Within DFT-r2SCAN, the (21-30) ScCd3 surface [No. 194] is found to have a work function of 4.12 eV.